Simulation summary

compound & space group & method & result \\
\hline
Pb$_2$SeCl$_2$ & No. 164 & HSE06 & calculated VBM–CBM gap 2.19 eV \\
Na2Pb2S3 & I213 & r²SCAN+rVV10 & heat of formation -0.91 eV per atom \\